DFT results

Formula	Symmetry	Case	Theory	Remark	Result
rhombohedral InGaO3	R3c	-	AM05	-	hole effective mass m_h* harmonically averaged over directions 1.530 m0
tetragonal Ca2TiSnO6	P4mm	lattice fixed to that of Pb2TiSnO6	WC	doubtful	hole effective mass m_h* harmonically averaged over directions 1.609 m0
orthorhombic NaYZr2O6	Amm2	at 1.5 GPa	r2SCAN+D3(BJ)	-	hole effective mass m_h* harmonically averaged over directions 1.673 m0
rhombohedral LiScF4	R-3m	under +4.5% shear between [0001] and [1-100]	GGA-PBEsol	doubtful	hole effective mass m_h* harmonically averaged over directions 2.195 m0
cubic Si5Ge3	P-43m	+2.4% biaxial strain in (111), no Poisson relaxation	GLLB-SC	-	hole effective mass m_h* harmonically averaged over directions 0.169 m0
BiSc3Se3Te3	-	sheet	rSCAN	-	hole effective mass m_h* harmonically averaged over directions 0.406 m0
GeSiO4	P321	-2.4% biaxial strain in the (0001) plane	r²SCAN	-	hole effective mass m_h* harmonically averaged over directions 2.104 m0; elastic strain energy 5.171 meV/atom; average in-plane stress (tensile positive) -1.772 GPa
monoclinic LiLaO2	C2/m	-	GGA-PBEsol	doubtful	hole effective mass m_h* harmonically averaged over directions 1.491 m0
Ca2CdSnF8	P4mm	-	DFT-LDA	-	hole effective mass m_h* harmonically averaged over directions 3.323 m0
monoclinic WMoS2Se2	Pm	+3% (001) biaxial strain	r2SCAN+D3(BJ)	-	hole effective mass m_h* harmonically averaged over directions 0.663 m0; elastic strain energy 26.34 meV/atom; average in-plane stress (tensile positive) 7.153 GPa
trigonal In3GaSe3S	P3m1	+0.75% (0001) biaxial strain	PBE+D3(BJ)	-	hole effective mass m_h* harmonically averaged over directions 0.129 m0; elastic strain energy 0.795 meV/atom; average in-plane stress (tensile positive) 0.639 GPa
alpha-Sr3P2O8	R-3m	uniaxial [11-20] strain of +2%, laterally clamped	r²SCAN	-	hole effective mass m_h* harmonically averaged over directions 2.166 m0; elastic strain energy 2.042 meV/atom; σ (uniaxial, tension positive) 2.895 GPa